Calculated properties

When potassium palladium hydride (K2PdH6) (Fm-3m, No. 225) is calculated with DFT-HSE06, the cell volume per atom is 15 Å³ per atom.
We ran DFT-PBEsol on BaCaMg4Au6 (I4/mmm) and found that its cell volume per atom is 20 Å³ per atom.
We ran DFT-r2SCAN on the Pd-Au-Ag-Sn compound Pd3Au2AgSn6 (C2/m, No. 12) and found that its cell volume per atom is 21 Å³ per atom.
We ran SevenNet-0+D3(BJ) (machine-learned potential) on H2HgNCl (Pmma, No. 51) and found that its cell volume per atom is 15 Å³ per atom.